{"formula": "amorphous InGaZnO4 of low density (5.53 g/cm³)", "case": "O atom (neighbours In at 2.03 Å (which has 5 O), In at 2.09 Å (6 O), In at 2.16 Å (4 O); 3.35 Å from the defect) at an O vacancy (charge 0; the missing O was bonded to 3 In and 1 Ga; nearest metals In at 1.7 Å, Ga at 1.8 Å, In at 2.4 Å, In at 2.6 Å and Zn at 3.3 Å)", "xc": "LAK ΔSCF on r²SCAN geometries", "remark": "not checked against measurements; a learned potential made the glass", "ΔEB(O 1s) with respect to the pristine-film O average [eV]": -1.06}